Calculated properties

Calculations on N on O's site next to a vacancy of O in cubic Y2O3 in Ia-3 (in its lowest form at each charge) with HSE (remark: not checked against measurements) yield a formation energy change ΔE_form at the VBM for defect charge +1 and a -1.5% hydrostatic change in cell volume of 56 meV, a formation energy change ΔE_form at the VBM for defect charge +1 and a +1.5% hydrostatic change in cell volume of -64 meV, a ΔEf at -2% biaxial strain in the (001) plane, lowest-energy defect orientation, q = +1, EF = E_VBM of -13 meV, a ΔEf at +2% biaxial strain in the (001) plane, lowest-energy defect orientation, q = +1, EF = E_VBM of -93 meV, a strain-induced shift in formation energy for the lowest-energy defect orientation, uniaxial stress along [110], -1% strain, q = +1, EF = E_VBM of -30 meV and a strain-induced shift in formation energy for the lowest-energy defect orientation, uniaxial stress along [110], +1% strain, q = +1, EF = E_VBM of -37 meV.
With HSE, we obtain for the F_i–F_O center in indium gallium zinc oxide InGaZnO4 in P2/m (cation-ordered structure, lowest-energy configuration for each charge state) (remark: not checked against measurements) a formation energy change ΔE_form of the defect in charge state 0 for a -1.5% hydrostatic change in cell volume of 171 meV, a formation energy change ΔE_form of the defect in charge state 0 for a +1.5% hydrostatic change in cell volume of -174 meV, a change in defect formation energy at -2% biaxial strain in the (001) plane for charge state 0 of 458 meV, a change in defect formation energy at +2% biaxial strain in the (001) plane for charge state 0 of -412 meV, a formation energy change ΔE_form of the defect in charge state 0 (uniaxial stress ∥ [100], -1% strain) of 59 meV and a formation energy change ΔE_form of the defect in charge state 0 (uniaxial stress ∥ [100], +1% strain) of -55 meV.